Simulation summary

| crystal | case | method | remark | polar displacement at the film center normalized to the bulk value (along the bulk polar direction) [%] | magnitude of the cation off-centring relative to the anions, parallel to the surface, at the centre of the film [Å] | polar cation shift u⊥ w.r.t. anions (film center, toward the + face) [Å] |
|---|---|---|---|---|---|---|
| 5-cation-layer free-standing R3 HfO2(111) slab | per 44 Å² surface cell, 1 O replaced with F on the negative polar face and as many F⁻ added to the positive one, axes of the 5.1 × 5.1 × 5.1 Å cell | r2SCAN+rVV10 | not checked against measurements; it may have no barrier to the lower form; only metastable | 91 | 0.092 | 0.194 |